Computed values

* ZnBi2F8 (C2/m): HSE06 calculated smallest direct gap 6.241 eV
* BaSrSc2Se6 (Cm): HSE12+SOC calculated smallest direct gap 2.952 eV
* IrSbS (#29): rev-vdW-DF2 calculated smallest direct gap 1.597 eV
* PtNi₃O₆ (#146): r2SCAN+rVV10 calculated smallest direct gap 0.670 eV
* Ga₂TeS (#186), +0.8% biaxial strain in the (0001) plane: r2SCAN+D3(BJ) calculated smallest direct gap 1.046 eV
* Pb₂MgSSe₂ (#44), +0.75% uniaxial strain along [100]: PBEsol calculated smallest direct gap 1.070 eV
* AgLi₄NBr₂ (#166), on the lattice of NaLi4NBr2: HSE06 calculated smallest direct gap 1.537 eV
* KNaMg₂As₂ (#99): PBE0 calculated smallest direct gap 2.272 eV, shear modulus (Hill average) 16.42 GPa, Young's modulus (Hill average) 41.81 GPa, elastic constant C11 76.51 GPa, elastic constant C12 7.66 GPa, elastic constant C13 19.11 GPa
* Sn3S2Se4 (Cm), +1.5% biaxial strain in the (001) plane, other dimensions held: DD-r2SCANH calculated smallest direct gap 1.761 eV
* GeSb₄Se₇ (#164): HSE06 calculated smallest direct gap 0.374 eV
* chalcopyrite CuBSe₂, -4.5% uniaxial strain along [001], other dimensions held: CAM-B3LYP calculated smallest direct gap 4.959 eV
* cotunnite HfO₂, -2.4% biaxial strain in the (001) plane: HSE06 calculated smallest direct gap 4.947 eV, energy relative to the unstrained cell 17.54 meV/atom, mean in-plane stress, positive in tension -12.32 GPa; vs expt.: unstrained HfO2 (phase not stated): smallest direct gap = 5.9 eV
* In₂GaAlN₄ (#156): v2-sregTM calculated smallest direct gap 0.573 eV
* AlSb (F-43m), -3% uniaxial strain along [111]: HSE06 calculated smallest direct gap 2.067 eV; vs expt.: unstrained AlSb (zincblende, F-43m): smallest direct gap = 2.2 eV (300 K)
* CdHfN₂ (#166): HSE06 calculated smallest direct gap 3.260 eV
* MgSiO₃ post-perovskite, +2% uniaxial strain along [010]: DD-r2SCANH calculated smallest direct gap 8.783 eV; vs expt.: unstrained MgSiO3 (enstatite, Pbca): band gap = 8.8 eV (300 K, normal-incidence specular reflectance)
* Rb2CdGeSe4 (I-42m): HSE06 calculated smallest direct gap 2.986 eV
* BeZn₃Se₃Te (#156): PBEsol calculated smallest direct gap 0.681 eV
* Li₂SnN₂ (#164): PBEsol calculated smallest direct gap 2.173 eV
* SrMg2P2O8 (R-3), on the lattice of BaMg2P2O8: B3LYP calculated smallest direct gap 7.388 eV
* ZrAuGa (#216): LDA calculated smallest direct gap 0.613 eV
* NaLiCdO₂ (#156), +1.5% biaxial strain in the (11-20) plane: HSE06 calculated smallest direct gap 2.382 eV
* ZnAl₂SiN₄ (#6): PBEsol calculated smallest direct gap 2.415 eV
* Cs₅F₄Cl (#12), +2.25% shear strain between [100] and [010]: HISS+SOC calculated smallest direct gap 7.184 eV
* Cd₃ZnS₄ (#121): PBEsol calculated smallest direct gap 1.194 eV
* RhBr₃ (#12): HLE17 calculated smallest direct gap 1.714 eV
* MgCN2 (I-42d): HSE06 calculated smallest direct gap 5.740 eV
* ScAlN2 (P4/nmm): SOGGA (remark: doubtful: the gap is so narrow that the bands may be crossed or inverted) calculated smallest direct gap 0.072 eV
* SrCu₂O₄ (#53): r2SCAN calculated smallest direct gap 1.062 eV
* Na₂LiInI₄ (#139): HSE06 calculated smallest direct gap 2.225 eV
* Sr2AuSb (Amm2): HSE06 (remark: doubtful: the gap is so narrow that the bands may be crossed or inverted) calculated smallest direct gap 0.249 eV
* Cd3HgS3Te (Pmm2): HSE06 calculated smallest direct gap 0.927 eV